Compound	Space group	System	Method	Calculated band gap [eV]
V3RhPt4	Amm2	-	PBEsol	0.00
Sr2SeI2	R-3m	-	DD-RSH-CAM	4.88
YScGa2N4	R3m	-	PBEsol	0.56
Hf3Se4Te2	C2/m	at 0.5 GPa	HSE06+D3(BJ)	0.41